DFT results

Sr4Cu2Al3 [C2/m, no. 12] was studied in r²SCAN, where its elastic stiffness constant C46 equals -7.5 GPa.
Within r2SCAN shifted to the HSE06 gap, Li15(NH)7(NH2) [Pc] is found to have a refractive index in the long-wavelength limit of 1.79, an optical permittivity ε_opt of 3.19, a RI at 589 nm of 1.83, a zero-frequency electronic birefringence Δn(0) of 0.030, a birefringence at 589 nm of 0.036 and a V-number of 27.